Computed values

formula	space group	method	bulk modulus [GPa]
Cu4Pd4Fe	I4/mmm	r2SCAN	173
Ba2SrO3	Fddd	r2SCAN	80
GaInMgS4	Imma	r2SCAN	80
ordered W0.5Mo0.5S2	P-3m1	r2SCAN+rVV10	59
ZnVTi	P21/m	r2SCAN	112
GaRuCoY2	Imm2	r2SCAN	96
InCuNiSc	F-43m	r2SCAN	120
AuPdMg2	P4/mmm	r2SCAN	98
Au9Mg2	C2/m	r2SCAN	135
Cr2MnNiO6	R3	r2SCAN+U	224
Mo2V7	C2/m	r2SCAN	198
FeB-type HfB	Pnma	r2SCAN	204
ZnIr4La	P-6m2	r2SCAN	212
WLa2O6	Pmn21	r2SCAN	129
BiCa2Ba2SbO	I4mm	r2SCAN+rVV10	44
SnNb3Ti4	P4/mmm	r2SCAN	125
HfNiBi2O6	P21/c	r2SCAN+U	159
Ir2MgGe	P4/mmm	r2SCAN	211
CuSrSi	P63/mmc	r2SCAN	63
Zn2PtMgSr	Imm2	r2SCAN	58
Ni4Ca2Ge3Sb	P-4m2	r2SCAN	102
Li4Sr3Sb4	Immm	r2SCAN+rVV10	38
Co5Fe3	Cmmm	r2SCAN	200
jarandolite CaB3O7H3	-	r2SCAN	70
TiCaTeO6	P312	r2SCAN	111
ordered Ta0.25Nb0.75Mn	P4/mmm	r2SCAN	238
FeCuLaCaO6	Pc	r2SCAN+U	165
HfTe2	P63mc	r2SCAN+rVV10	27
AuNiLa2	Pmc21	r2SCAN	67
SnAlPt2Ca	P4/nmm	r2SCAN	100
Ni5Ge	C2/m	r2SCAN	211
Sc10Sn3Sb3	P-62m	r2SCAN	79